CsRbGeSe2S (space group C2/m) by r2SCAN+rVV10 -> mean Cs Bader volume 39.8 Å^3, mean Rb Bader volume 29.2 Å^3, mean Ge Bader volume 14.9 Å^3, mean Se Bader volume 43.4 Å^3, mean S Bader volume 33.9 Å^3
Mg2FeH6 (space group Fm-3m) by DFT (r2SCAN) -> mean Mg Bader volume 5.4 Å^3, mean Fe Bader volume 11.5 Å^3, mean H Bader volume 7.0 Å^3
ScMnZn11 (space group C2/m) by DFT (r2SCAN) -> mean Sc Bader volume 12.7 Å^3, mean Mn Bader volume 13.1 Å^3, mean Zn Bader volume 15.2 Å^3
Sr2MgPd2Zn (space group Ibam) by DFT (r2SCAN) -> mean Sr Bader volume 22.2 Å^3, mean Mg Bader volume 7.5 Å^3, mean Pd Bader volume 38.6 Å^3, mean Zn Bader volume 17.8 Å^3
KTlSiTe2Se (space group C2/m) by r2SCAN+rVV10 -> mean K Bader volume 23.5 Å^3, mean Tl Bader volume 33.2 Å^3, mean Si Bader volume 13.5 Å^3, mean Te Bader volume 46.3 Å^3, mean Se Bader volume 40.5 Å^3
La5ScMg4 (space group P4/mmm) by DFT (r2SCAN) -> mean La Bader volume 32.9 Å^3, mean Sc Bader volume 32.8 Å^3, mean Mg Bader volume 29.6 Å^3
K6O3Cl (space group P2_1/m) by r2SCAN+rVV10 -> mean K Bader volume 21.2 Å^3, mean O Bader volume 21.7 Å^3, mean Cl Bader volume 37.4 Å^3
MnGeO (space group P1) by DFT (r2SCAN) -> mean Mn Bader volume 11.1 Å^3, mean Ge Bader volume 20.5 Å^3, mean O Bader volume 13.0 Å^3
La5Te7 (space group C2/m) by r2SCAN+rVV10 -> mean La Bader volume 24.1 Å^3, mean Te Bader volume 45.4 Å^3
MnNpCl5 (space group C2/c) by r2SCAN+U -> mean Mn Bader volume 14.3 Å^3, mean Np Bader volume 21.4 Å^3, mean Cl Bader volume 35.8 Å^3
K3Ac3ZrS8 (space group R-3m) by r2SCAN+rVV10 -> mean K Bader volume 21.8 Å^3, mean Ac Bader volume 25.4 Å^3, mean Zr Bader volume 13.0 Å^3, mean S Bader volume 36.1 Å^3
TiCuSn (space group P6_3mc) by DFT (r2SCAN) -> mean Ti Bader volume 12.1 Å^3, mean Cu Bader volume 15.4 Å^3, mean Sn Bader volume 22.9 Å^3